Calculated properties

intermetallic Sr$_2$PtAu$_3$ (#25) by r2SCAN → interband ε2 (0.5 eV) 20, interband ε2 (0.75 eV) 8.1, interband ε2 (1 eV) 5.6, interband ε2 (1.25 eV) 7.1, interband ε2 (1.5 eV) 9.9, interband ε2 (2 eV) 9.8
AgAu2Zn (Imm2) by r2SCAN → reflectance (450 nm) 54 %, reflectance (550 nm) 77 %, reflectance (633 nm) 88 %, reflectance (650 nm) 89 %
Ba$_2$CuO$_2$F$_2$ (#139) by r2SCAN+U → electrons per atom (filled shells, Ba 5p) 5.9, band centre from the valence band top (filled shells, Ba 5p) -10.68 eV, electrons per atom (filled shells, Cu 3d) 9.3, band centre from the valence band top (filled shells, Cu 3d) -3.88 eV, electrons per atom (filled shells, O 2p) 5.3, band centre from the valence band top (filled shells, O 2p) -1.70 eV
cesium sodium magnesium bromide (Cs$_3$Na$_3$MgBr$_8$) (#166) by r2SCAN+rVV10 shifted to the HSE06 gap → refractive index at 589 nm (across c) 1.68, refractive index at 589 nm (along c) 1.71